DFT results

| Compound | Space group | System | Theory | Remark | Result |
|---|---|---|---|---|---|
| gallium phosphide (GaP) | R-3m | neutral gallium vacancy, supercell of 28 atoms | DFT (r2SCAN) | - | average outward displacement of the defect's nearest neighbors 0.010 angstrom; largest displacement of a host atom 0.496 angstrom |
| ordered ScCu2Ga1.5Al0.5 | P-4m2 | - | HISS | - | D(E) averaged from about 0.4 eV below to about 0.4 eV above EF 0.386 states/eV per atom |
| Ba3Pd4Au4 | I-42m | neutral Au-on-Pd antisite, 33-atom cell | DFT (PBEsol) | - | average outward displacement of the defect's nearest neighbors 0.034 angstrom; largest displacement of a host atom 0.086 angstrom |
| fluorite-type PtAl2 | Fm-3m | Mg substituting for Pt, 1 in 8 | SOGGA | - | D(E) averaged from about 0.4 eV below to about 0.4 eV above EF 0.391 states/eV per atom |
| LaAuOS | Cmme | neutral gold vacancy, pure-element reservoirs, 32-atom supercell | SevenNet-l3i5 (machine-learned potential) | - | energy of formation 0.32 eV |
| La4Y4Sc | I4/mmm | - | DFT (r2SCAN) | - | single-crystal elastic constant C33 47.13 GPa; single-crystal elastic constant C44 28.10 GPa; ν_VRH 0.288; longitudinal acoustic velocity (polycrystalline average) 3.253 km/s; transverse elastic wave velocity in the polycrystal 1.776 km/s; θD from elastic constants 181.8 K |
| BaOsFeO6 | P312 | - | DFT (PBEsol) | doubtful | D(E) averaged from about 0.4 eV below to about 0.4 eV above EF 0.488 states/eV per atom; maximum local spin moment 1.261 μB |
| cubic palladium diselenide | - | lutetium dopant on a palladium site, 1 of 8 replaced | MS0 | - | D(E) averaged from about 0.4 eV below to about 0.4 eV above EF 0.542 states/eV per atom |
| InB3N4 | P3m1 | - | MACE-MPA-0 (machine-learned potential) | doubtful: it relaxed to a cell whose proportions differ from the given one's by over 8% | enthalpy of formation -0.39 eV per atom |
| In2GaAlSe6 | C2/c | (001) surface, 10.5 Å film | HISS | doubtful: it includes the strain energy of another functional's geometry | γ_surf 0.29 J/m2 |
| (110) MgLa2O4 surface | Cmce | slab thickness = 12.5 Å | DFT (LDA) | - | IP 5.02 eV |
| RuGaF6 | R-3 | neutral fluorine self-interstitial, supercell of 32 atoms | hybrid DFT (HSE06) | - | theoretical widest band gap in the vicinity of the Fermi level 2.018 eV; theoretical occupied-unoccupied gap 2.018 eV; cell spin magnetic moment 3 μB; maximum local spin moment 0.747 μB |